We ran r²SCAN on Ca4SmAsS4 in I4/m (remark: 4f levels left out) and found that its computed bandgap is 1.21 eV. We ran rev-vdW-DF2 on GaAlSe$_{3}$ in C2/m and found that its computed minimum vertical gap between the valence and conduction bands is 1.56 eV. We ran r²SCAN on KScZr$_{2}$O$_{2}$N$_{2}$ in R-3m and found that its computed bandgap is 0.00 eV. We ran r²SCAN on Nb$_{3}$VCo$_{2}$Ni$_{2}$Sn$_{4}$ in Cmm2 and found that its magnetic moment per atom is 0.16 μ_B/atom.